Simulation summary

| crystal | case | functional | remark | result |
|---|---|---|---|---|
| reaction in which H2O2 in water oxidizes the zinc–tellurium bond of the ZnTe model cluster Zn(OH)(H2O)2-TeH | 3 further explicit waters, etchant at 1 mol/L, an alternative to the lowest path found, one-step oxidation | ωB97M-V/C-PCM//B3LYP-D4 | this method missed its lab check; probably too high, as this functional overestimates saddles with a long O-O bond; the metal has fewer neighbors than in many solids, so may react far more easily than its film; the metal may hold too few waters; ωB97M-V's barriers on metals are below measured ones | Gibbs energy of activation at 25 °C taken as the largest increase from the reactants or any preceding minimum 108.2 kJ/mol |
| Si–Si bond cleavage in the silicon cluster model SiF3-SiH3 by HF and H3O⁺ in aqueous solution | 3 further explicit waters, etchant at 1 mol/L, its parts already together, associative path | r2SCAN-D4/SMD//B3LYP-D4 | this method missed its lab check | Gibbs energy of activation at 25 °C taken as the largest increase from the reactants or any preceding minimum 130.1 kJ/mol; log10 of the per-bond transition state theory rate in s⁻¹ at 25 °C with 1 M preformed etchant complex -10.0 |
| Si-Si bond cleavage in Si(SiH3)(OH)2-SiH3 (a cluster model of silicon) by F⁻ in aqueous solution | 2 further explicit waters, etchant at 1 mol/L, associative path | LC-ωPBE-D3(BJ)/SMD//B3LYP-D4 | this method missed its lab check | Gibbs energy of activation at 25 °C taken as the largest increase from the reactants or any preceding minimum 49.8 kJ/mol; lg(k/s⁻¹) per bond from Eyring theory at 25 °C and c(etchant) = 1 mol/L 4.1 |
| NH3-mediated Si–Ge bond hydrolysis in SiH2(OH)–GeH3 (SiGe cluster model) in water | 3 further explicit waters, etchant at 1 mol/L, an alternative to the lowest path found, direct path with no adduct | ωB97M-V/SMD//B3LYP-D4 | this method missed its lab check; ωB97M-V's barriers for Ge and SiGe are far above those from measured etch rates | Gibbs energy of activation at 25 °C taken as the largest increase from the reactants or any preceding minimum 49.2 kJ/mol |
| the aqueous cleavage of the Si-O bond of Si(OH)2F-OSi(OH)3 (a cluster model of SiO2) by water (helped by HF) | 3 further explicit waters, etchant at 1 mol/L, an alternative to the lowest path found, associative path | PBE0-D3(BJ)/SMD//B3LYP-D4 | this method missed its lab check | Gibbs energy of activation at 25 °C taken as the largest increase from the reactants or any preceding minimum 63.8 kJ/mol |
| wet-etch step in which aqueous HF2⁻ breaks the Sn-O bond of the SnO2 cluster model SnF3-OSn(OH)3 | 3 further explicit waters, etchant at 1 mol/L, an alternative to the lowest path found, a path on which the metal first binds the new group | LC-ωPBE-D3(BJ)/SMD//B3LYP-D4 | this method missed its lab check; the metal has fewer neighbors than in many solids, so may react far more easily than its film; the metal may hold too few waters; ωB97M-V's barriers on metals are below measured ones; forms with a further bridge, which can be much lower, were left out | Gibbs energy of activation at 25 °C taken as the largest increase from the reactants or any preceding minimum 86.3 kJ/mol |
| the aqueous cleavage of the Sn-O bond of Sn(OH)3-OIn(OH)2(H2O) (a cluster model of an oxide of In, Ga, Zn or Sn, such as IGZO or ITO) by H2O2 (keeping its O-O bond) | 3 further explicit waters, etchant at 1 mol/L, a path on which the metal first binds the new group | ωB97M-V/C-PCM//B3LYP-D4 | this method missed its lab check; the metal has fewer neighbors than in many solids, so may react far more easily than its film; the metal may hold too few waters; ωB97M-V's barriers on metals are below measured ones; forms with a further bridge, which can be much lower, were left out | Gibbs energy of activation at 25 °C taken as the largest increase from the reactants or any preceding minimum 53.8 kJ/mol; lg(k/s⁻¹) per bond from Eyring theory at 25 °C and c(etchant) = 1 mol/L 3.4 |
| aqueous cleavage of the Si-O bond of Si(CF3)(OH)2-OSiH3 (a cluster model of a low-k film or a silane's monolayer) by water (helped by H3PO4) | 3 further explicit waters, etchant at 1 mol/L, associative path | ωB97M-V/SMD//B3LYP-D4 | this method missed its lab check | Gibbs energy of activation at 25 °C taken as the largest increase from the reactants or any preceding minimum 54.1 kJ/mol; lg(k/s⁻¹) per bond from Eyring theory at 25 °C and c(etchant) = 1 mol/L 3.3; base-10 logarithm of the second-order rate constant per bond in L/(mol·s) from the Eyring equation at 25 °C and infinite dilution 3.3 |
| aqueous reaction in which water, with help from H3PO4, splits the Si-N bond of SiH2(NH2)-NHSiH3 (a molecular model of polysilazane or H-rich nitride) | 3 further explicit waters, etchant at 1 mol/L, an alternative to the lowest path found, associative path | PBE0-D3(BJ)/SMD//B3LYP-D4 | this method missed its lab check; rough, as a constrained structure stands in for a saddle; ωB97M-V's Si-N barriers are far below those from measured etch rates | Gibbs energy of activation at 25 °C taken as the largest increase from the reactants or any preceding minimum 31.6 kJ/mol |
| wet-etch step in which aqueous OH⁻ breaks the Zn-S bond of the ZnS cluster model Zn(OH)(H2O)2-SH | 3 further explicit waters, etchant at 1 mol/L, hydrolysis | PBE0-D3(BJ)/SMD//B3LYP-D4 | this method missed its lab check; the metal has fewer neighbors than in many solids, so may react far more easily than its film; the metal may hold too few waters; ωB97M-V's barriers on metals are below measured ones | Gibbs energy of activation at 25 °C taken as the largest increase from the reactants or any preceding minimum 60.6 kJ/mol; lg(k/s⁻¹) per bond from Eyring theory at 25 °C and c(etchant) = 1 mol/L 2.2 |
| Si–Si bond breaking by HF attack on Si(SiH3)(OH)2-SiH3 in water (cluster model for Si) | 2 further explicit waters, etchant at 1 mol/L, associative path | ωB97M-V/SMD//B3LYP-D4 | this method missed its lab check | Gibbs energy of activation at 25 °C taken as the largest increase from the reactants or any preceding minimum 78.7 kJ/mol; lg(k/s⁻¹) per bond from Eyring theory at 25 °C and c(etchant) = 1 mol/L -1.0; base-10 logarithm of the second-order rate constant per bond in L/(mol·s) from the Eyring equation at 25 °C and infinite dilution -1.0 |
| H3PO4 attack on a Zr(OH)F2-OZr(OH)3 cluster representing ZrO2 with Zr–O bond rupture in aqueous medium | 3 further explicit waters, etchant at 1 mol/L, a second alternative to the lowest path found, a path on which the metal first binds the new group | LC-ωPBE-D3(BJ)/SMD//B3LYP-D4 | this method missed its lab check; the metal has fewer neighbors than in many solids, so may react far more easily than its film; the metal may hold too few waters; ωB97M-V's barriers on metals are below measured ones; forms with a further bridge, which can be much lower, were left out | Gibbs energy of activation at 25 °C taken as the largest increase from the reactants or any preceding minimum 57.7 kJ/mol |
| Si-H bond oxidation by aqueous peracetic acid (Si cluster model SiH2(SiH3)-H) | 3 further explicit waters, etchant at 1 mol/L, one-step oxidation | DLPNO-CCSD(T)/CBS//B3LYP-D4 plus ωB97M-V/SMD solvation | this method missed its lab check; another saddle is lower in this method | Gibbs energy of activation at 25 °C taken as the largest increase from the reactants or any preceding minimum 139.6 kJ/mol; lg(k/s⁻¹) per bond from Eyring theory at 25 °C and c(etchant) = 1 mol/L -11.7 |
| Ge-O hydrolysis step in acidic wet etching of GeO2 (modeled by the Ge(OGeH3)(OH)2-OGeH3 cluster) with aqueous H3O⁺ | 3 further explicit waters, etchant at 1 mol/L, associative path | LC-ωPBE-D3(BJ)/SMD//B3LYP-D4 | this method missed its lab check; probably too high, as the hydronium must stay beside the bond | Gibbs energy of activation at 25 °C taken as the largest increase from the reactants or any preceding minimum 51.8 kJ/mol; lg(k/s⁻¹) per bond from Eyring theory at 25 °C and c(etchant) = 1 mol/L 3.7 |
| NH3-aided breaking of the Si-H bond of SiF3-H by H2O under aqueous conditions | 3 further explicit waters, etchant at 1 mol/L, associative path | PBE0-D3(BJ)/SMD//B3LYP-D4 | this method missed its lab check | Gibbs energy of activation at 25 °C taken as the largest increase from the reactants or any preceding minimum 86.0 kJ/mol; lg(k/s⁻¹) per bond from Eyring theory at 25 °C and c(etchant) = 1 mol/L -2.3 |
| scission of the Ge-F bond of Ge(OH)3-F by HF with H3O⁺ in water | 3 further explicit waters, etchant at 1 mol/L, its parts already together, associative path | ωB97M-V/C-PCM//B3LYP-D4 | this method missed its lab check | Gibbs free energy barrier at 25 °C (largest rise from the reactants or any preceding minimum, including off-path minima) 39.9 kJ/mol; log10 of the per-bond transition state theory rate in s⁻¹ at 25 °C with 1 M preformed etchant complex 5.8 |